First-principles data

Task: estimate the the study of a defect (r2SCAN, against HSE06's band edges, with one trapped carrier's self-interaction removed) result for the Ni interstitial (Ni_i) in tetragonal β-Bi2O3.
Answer: E_f(defect) at E_F = (E_V + E_C)/2 for the most favorable chemical potentials -0.56 eV and nickel interstitial defect formation energy relative to the pure element, with the Fermi level at midgap -0.76 eV

Task: estimate the DFT-r2SCAN result for the CoNiGa2 (110) surface in Fm-3m, no. 225 (slab: large).
Answer: E_ad of H using r²SCAN -0.20 eV, energy of adsorption of CH3 (r²SCAN meta-GGA) 1.05 eV and r²SCAN adsorption energy difference ΔE_H − ΔE_CH3 -1.25 eV

Task: estimate the DFT-HSE06 result for Cs2Li4Se2S in I4/mmm, no. 139.
Answer: formation enthalpy -1.31 eV atom⁻¹

Q: What does DFT-PBEsol give for the CoCu12 (110) surface in Im-3, no. 204?
A: The surface energy is 1.70 J/m^2.

Task: estimate the r2SCAN+rVV10 result for PbLu4Se3 in I4/mmm, no. 139.
Answer: total magnetic moment per atom 0.00 μB/atom

Q: What does r2SCAN+rVV10 give for the ordered CdTe0.75Se0.25 (001) surface in Pmm2, no. 25?
A: The surface energy is 0.47 J/m^2.

Q: What does DFT-r2SCAN give for the Rb4Fe16GeAsTe14 (001) surface in Cm, no. 8?
A: The surface energy is 0.05 J/m^2.

Q: What does r2SCAN+rVV10 give for ordered Sn0.5Ge0.5Te in R3m, no. 160?
A: The crystallographic density D_x is 6.28 g/cm^3, the E_compound − E_competing phases is 28 meV per atom and the atomisation energy per atom is 3.28 eV atom⁻¹.

Task: estimate the r2SCAN+U result for Mg13Ni4VO18 in C2, no. 5.
Answer: shear modulus 127 GPa and Young's modulus 308 GPa

Q: What does DFT-r2SCAN give for Ba5Sc2NbO9Br2 in P4mm, no. 99?
A: The crystallographic density D_x is 5.64 g/cm^3, the E_compound − E_competing phases is 37 meV per atom, the atomisation energy per atom is 5.95 eV atom⁻¹ and the Fermi-level density of states is 0.11 per eV per atom.

Q: What does r2SCAN+rVV10 give for Ba2Sn in Pnma, no. 62?
A: The formation enthalpy is -0.79 eV atom⁻¹.

Q: What does r2SCAN+rVV10 give for NaCa2MgCo3Si3 in P4/nmm, no. 129?
A: The crystallographic density D_x is 3.46 g/cm^3, the E_compound − E_competing phases is 32 meV per atom, the atomisation energy per atom is 4.08 eV atom⁻¹ and the Fermi-level density of states is 0.42 per eV per atom.

Task: estimate the r2SCAN+rVV10 result for the CuMg2N2 (001) surface in I4/mmm, no. 139.
Answer: surface energy 1.18 J/m^2

Q: What does DFT-r2SCAN give for Li2Ba3B12Se3 in P-4m2, no. 115?
A: The cell volume per atom is 15.1 A^3/atom.

Q: What does DFT-HSE06 give for Ca3Ta4O12F2 in R-3m, no. 166?
A: The formation enthalpy is -3.25 eV atom⁻¹.

Task: estimate the DFT-HSE06 result for Cs18Br19 in P2/m.
Answer: computed smallest direct gap 3.26 eV

Q: What does r2SCAN+rVV10 give for Ba40MoCBi15O15 in Cm, no. 8?
A: The formation enthalpy is -1.72 eV atom⁻¹.

Task: estimate the DFT-r2SCAN result for KTi6O12 in C2/m.
Answer: crystallographic density D_x 3.69 g/cm^3, E_compound − E_competing phases 6 meV per atom, atomisation energy per atom 6.55 eV atom⁻¹ and Fermi-level density of states 0.37 per eV per atom

Task: estimate the DFT-r2SCAN result for Sc3Hf2Hg2B8 in P-3m1, no. 164.
Answer: cell volume per atom 12.3 A^3/atom

Q: What does DFT-r2SCAN give for V4SiSb2 in I4/mcm, no. 140?
A: The shear modulus is 78 GPa and the Young's modulus is 181 GPa.

Task: estimate the DFT-HSE06 result for LiCd2AlSiP4 in C2, no. 5.
Answer: computed smallest direct gap 2.05 eV

Task: estimate the DFT-HSE06 result for Hf2Ru4SnGe in P4/mmm.
Answer: computed smallest direct gap 0.43 eV and computed band gap with SOC 0.38 eV

Task: estimate the DFT-r2SCAN result for the LaCo2Al2 (001) surface in I4/mmm, no. 139.
Answer: work function Φ 2.49 eV

Task: estimate the DFT-r2SCAN result for CoRh2Zn in Fm-3m, no. 225.
Answer: total magnetic moment per atom 0.97 μB/atom

Q: What does DFT-HSE06 give for HfTaN3 in R3c, no. 161?
A: The computed E_gap is 2.76 eV.

Task: estimate the DFT (r2SCAN+U) result for TiVO4 in I4_1md, no. 109 (start: r²SCAN+U).
Answer: Hubbard-corrected r2SCAN band gap underlying one-shot GW 0.73 eV

Task: estimate the DFT-r2SCAN result for TiMoGa6 in Cmmm, no. 65.
Answer: formation enthalpy -0.27 eV atom⁻¹

Q: What does r2SCAN+rVV10 give for the Ba3Sr3Bi2N2 (11-20) surface in P6_3/mmc, no. 194?
A: The surface energy is 0.72 J/m^2.

Q: What does DFT-r2SCAN give for Cs3Y2I9 in R-3c, no. 167?
A: The crystallographic density D_x is 4.29 g/cm^3, the E_compound − E_competing phases is -1 meV per atom and the atomisation energy per atom is 3.28 eV atom⁻¹.

Task: estimate the r2SCAN+U result for Cs16Li16Co7O28(PO4) in P1.
Answer: formation enthalpy -1.72 eV atom⁻¹

Experimentally, Nb2O5 (orthorhombic, Pbam) has a band gap of 3.5 eV.
Q: What does DFT-HSE06 give for Nb2O5 in Pbam, no. 55?
A: The computed smallest direct gap is 3.07 eV.

Task: estimate the DFT-r2SCAN result for Na6Ga2O4(O2)2He in P1, no. 1 (spin-unpolarized).
Answer: computed E_gap 3.19 eV